Crystal & Space group & System & Theory & Remark & Result \\
\hline
CuBaP & P6$_3$/mmc & $\mathrm{S_{P}}$ center, 1/8 substitution & PBEsol & doubtful & density of states within about 0.4 eV of the Fermi level 0.260 states/eV per atom \\
B2 AuMg & Pm-3m & $\mathrm{Pd_{Au}}$ center, 1/16 substitution & r2SCAN & - & density of states within about 0.4 eV of the Fermi level 0.259 states/eV per atom \\
C49 titanium disilicide & Cmcm & $\mathrm{Ge_{Si}}$ center (12-fold site), doped with 5% germanium & PBE & - & density of states within about 0.4 eV of the Fermi level 0.285 states/eV per atom \\
alpha-tungsten monoboride(110) & - & 4.4 Å thick film & PBEsol & - & density of states within about 0.4 eV of the Fermi level 0.439 states/eV per atom \\
Hf2MoWO10 & Cm & - & r2SCAN & doubtful: the average over energy may be far from the value at the Fermi level itself, and can even change the other way & density of states within about 0.4 eV of the Fermi level 0.008 states/eV per atom \\
MnP-type palladium monosilicide & - & - & PBEsol & - & density of states within about 0.4 eV of the Fermi level 0.287 states/eV per atom \\
TiZrTe$_4$ & P2/m & vanadium substitutional on Ti, 1/4 substitution & PBE+D3(BJ) & - & density of states within about 0.4 eV of the Fermi level 0.475 states/eV per atom; spin polarisation near the Fermi level 17.87 %; net spin moment of the cell 1.896 μB; largest spin moment on one atom 1.563 μB \\
WVC2 & Pmm2 & - & r2SCAN & doubtful & density of states within about 0.4 eV of the Fermi level 0.601 states/eV per atom \\